First-principles data

r²SCAN predicts that P2ScTa (P4/mmm) (constrained to the ScZrP2 lattice) has a mean NN distance of 2.642 Å and a mean Ta-site bond distance (CN = 6) of 2.650 Å.